Simulation summary

r2SCAN+rVV10 gives the (001) surface of Ta4Ni20Po3TeSe4 (Amm2) (no spin) a surface energy of 0.3 J/m2.